DFT results

Compound; Space group; System; Theory; Result
In₆Se₅S; -; 2D slab, uniaxial strain of +2% parallel to the shortest primitive vector, no Poisson relaxation; r²SCAN; "mean distance to the nearest neighbour 2.626 Å; height between the outermost atoms 5.330 Å; shortest distance from In to its first shell of neighbours 2.540 Å; longest distance from In to its first shell of neighbours 2.800 Å"
Ti₂CoCu intermetallic; P4/mmm; +1% biaxial strain in (100), no Poisson relaxation; PBEsol; "mean distance to the nearest neighbour 2.581 Å; shortest distance from Cu to its first shell of neighbours 2.654 Å; longest distance from Cu to its first shell of neighbours 3.143 Å"
lead cadmium bromide (PbCdBr₄); -; 2D slab, -0.5% in-plane biaxial strain; PBEsol; "mean distance to the nearest neighbour 2.816 Å; height between the outermost atoms 3.324 Å; shortest distance from Br to its first shell of neighbours 2.769 Å; longest distance from Br to its first shell of neighbours 3.010 Å"
Fe₂SbPSe₆; -; 2D slab; PBEsol; "mean distance to the nearest neighbour 2.332 Å; height between the outermost atoms 3.341 Å; lattice constant a 6.227 Å; mean distance from the Fe site to its 6 nearest neighbours 2.389 Å"
CoAs2; Pnnm; +2% uniaxial strain along [100], other dimensions held; PBE; "mean distance to the nearest neighbour 2.368 Å; shortest distance from Co to its first shell of neighbours 2.368 Å; longest distance from Co to its first shell of neighbours 2.393 Å"
strontium ruthenium niobium oxide (Sr₂RuNbO₆); I4/m; +2.25% biaxial strain in (001), no Poisson relaxation; PBE; "mean distance to the nearest neighbour 2.158 Å; shortest distance from Ru to its first shell of neighbours 2.031 Å; longest distance from Ru to its first shell of neighbours 2.073 Å"
Bi₂Sb₂Se₃Te₃; Cm; -3% strain along the [010] axis, no transverse cell relaxation; PBE+D3(BJ); "mean distance to the nearest neighbour 2.907 Å; shortest distance from Se to its first shell of neighbours 2.801 Å; longest distance from Se to its first shell of neighbours 2.892 Å"
W₃VCN₃; P3m1; keeping the NbW₃CN₃ lattice; PBEsol; "mean distance to the nearest neighbour 2.183 Å; mean distance from the V site to its 6 nearest neighbours 2.170 Å"